First-principles data

r2SCAN predicts that Nb4VCrC2N4 (Cm) has an average distance between V and its 6 nearest neighbours of 2.137 Å and an average distance between Cr and its 6 nearest neighbours of 2.135 Å.